Q: What does PW6B95-D3(BJ)//ωB97X-D3(BJ) give for the product complex of the gas-phase ligand exchange Ir(CH2CHCHCH2)Cp + Al(CH3)3 → Ir(CH2CHCHCH2)(CH3) + Al(CH3)2Cp (spin-zero state) (remark: not checked against measurements)?
A: The enthalpy minus the summed enthalpies of the isolated reactants, all at 298 K is 22.2 kJ mol⁻¹.

Q: What does r²SCAN-D4//ωB97X-D3(BJ) give for the reactant complex of the gas-phase protolysis Ti(N(CH3)2)2Cl2 + HCOOH → Ti(N(CH3)2)2(HCOO)Cl + HCl (singlet) (remark: not checked against measurements)?
A: The enthalpy minus the summed enthalpies of the isolated reactants, all at 298 K is -42.8 kJ mol⁻¹.

Q: What does PBE0-D3(BJ)//ωB97X-D3(BJ) give for a ligand-exchange intermediate for MoOCl3(g) + Zn(C2H5)2(g) → MoO(C2H5)Cl2(g) + Zn(C2H5)Cl(g) (doublet, with both the old and the new bonds, off the path) (remark: not checked against measurements)?
A: The enthalpy minus the summed enthalpies of the isolated reactants, all at 298 K is -67.8 kJ mol⁻¹.

Q: What does PBE0-D3(BJ)//ωB97X-D3(BJ) give for the product complex of the gas-phase abstraction Hf(CH3O)4 + O → Hf(CH3O)3(HCHO) + OH (triplet) (remark: not checked against measurements)?
A: The enthalpy minus the summed enthalpies of the isolated reactants, all at 298 K is -113.1 kJ mol⁻¹.

Q: What does ωB97M-V//ωB97X-D3(BJ) give for the reactant-side complex (gas-phase protolysis, Al(CH3)3 + CH3CH2OH → Al(CH3CH2O)(CH3)2 + CH4) (spin-zero state) (remark: not checked against measurements)?
A: The enthalpy minus the summed enthalpies of the isolated reactants, all at 298 K is -83.2 kJ mol⁻¹.

Q: What does PW6B95-D3(BJ)//ωB97X-D3(BJ) give for the product complex of the gas-phase protonolysis Nb(N(CH3)2)5 + H2O2 → Nb(N(CH3)2)4(OOH) + HN(CH3)2 (spin-zero state) (remark: not checked against measurements)?
A: The enthalpy minus the summed enthalpies of the isolated reactants, all at 298 K is -117.7 kJ mol⁻¹.

Task: estimate the PBE0-D3(BJ)//ωB97X-D3(BJ) result for the product complex of the gas-phase ligand exchange Mo((CH3)3CN)2(N(CH3)2)2 + Al(CH3)3 → Mo((CH3)3CN)2(N(CH3)2)(CH3) + Al(N(CH3)2)(CH3)2 (singlet) (remark: not checked against measurements).
Answer: enthalpy minus the summed enthalpies of the isolated reactants, all at 298 K -167.3 kJ mol⁻¹

Q: What does PBE0-D3(BJ)//ωB97X-D3(BJ) give for the reactant-side complex (gas-phase protolysis, AlCl3 + PH3 → Al(PH2)Cl2 + HCl) (spin-zero state) (remark: not checked against measurements)?
A: The enthalpy minus the summed enthalpies of the isolated reactants, all at 298 K is -86.0 kJ mol⁻¹.

Q: What does PW6B95-D3(BJ)//ωB97X-D3(BJ) give for the product complex for the gas-phase ligand-exchange reaction RhF6 + TiCl4 → RhClF5 + TiCl3F (spin-3/2 state) (remark: not checked against measurements)?
A: The enthalpy minus the summed enthalpies of the isolated reactants, all at 298 K is -216.1 kJ mol⁻¹.

Task: estimate the r²SCAN-D4//ωB97X-D3(BJ) result for the reactant complex of the gas-phase oxidative addition MoBr4 + H2O → MoH(OH)Br4 (triplet) (remark: not checked against measurements).
Answer: enthalpy minus the summed enthalpies of the isolated reactants, all at 298 K -53.7 kJ mol⁻¹

Task: estimate the ωB97M-V//ωB97X-D3(BJ) result for the reactant adduct of the vapor-phase abstraction step ZrCl4 + GeH3 → ZrCl3 + GeH3Cl (S = 1/2) (remark: not checked against measurements).
Answer: enthalpy minus the summed enthalpies of the isolated reactants, all at 298 K -15.8 kJ mol⁻¹

Task: estimate the ωB97M-V//ωB97X-D3(BJ) result for the reactant complex of the gas-phase protolysis Al(CH3CH(CH3)O)(CH3)2 + CH3OH → Al(CH3O)(CH3)2 + CH3CH(CH3)OH (spin-zero state) (remark: not checked against measurements).
Answer: enthalpy minus the summed enthalpies of the isolated reactants, all at 298 K -83.6 kJ mol⁻¹

Task: estimate the PW6B95-D3(BJ)//ωB97X-D3(BJ) result for the reactant complex of the gas-phase ligand exchange PtH(CH3)2Cp + AlH3 → PtH2(CH3)Cp + AlH2(CH3) (spin-zero state) (remark: not checked against measurements).
Answer: enthalpy minus the summed enthalpies of the isolated reactants, all at 298 K -58.3 kJ mol⁻¹

Task: estimate the r²SCAN-D4//ωB97X-D3(BJ) result for the product complex of the gas-phase oxygen transfer Ir(hfac)(CO)2 + N2O → IrO(hfac)(CO)2 + N2 (singlet; hfac: hexafluoroacetylacetonate) (remark: not checked against measurements; spin-contaminated).
Answer: enthalpy minus the summed enthalpies of the isolated reactants, all at 298 K 98.5 kJ mol⁻¹

Task: estimate the PW6B95-D3(BJ)//ωB97X-D3(BJ) result for the reactant-side complex (gas-phase protolysis, Zr(NH2)2Cl2 + NH3 → Zr(NH2)3Cl + HCl) (spin-zero state) (remark: not checked against measurements).
Answer: enthalpy minus the summed enthalpies of the isolated reactants, all at 298 K -72.3 kJ mol⁻¹

Task: estimate the ωB97M-V//ωB97X-D3(BJ) result for the product complex of the gas-phase silylation Ta(N(CH3)2)5 + SiH2Cl2 → Ta(N(CH3)2)4(SiHCl2) + HN(CH3)2 (singlet) (remark: not checked against measurements).
Answer: enthalpy minus the summed enthalpies of the isolated reactants, all at 298 K -15.8 kJ mol⁻¹